crystal, system, functional, remark, NQCC C_Q for ¹⁷O [MHz], EFG asymmetry parameter η
a-InGaZnO4 obtained at a quenching rate of 270 K ps⁻¹, "O atom (neighbours Ga at 1.99 Å (which has 5 O), In at 2.06 Å (4 O), In at 2.07 Å (5 O); 3.16 Å from the defect) at an O vacancy (charge 0; the missing O was bonded to 2 In, 1 Ga and 1 Zn; nearest metals Zn at 1.8 Å, In at 1.9 Å, In at 2.7 Å, Ga at 3.3 Å and Ga at 3.5 Å)", HSE06 on r²SCAN geometries, such values missed their lab check; a learned potential made the glass; includes a lasting rearrangement of the glass, 5.81, 0.38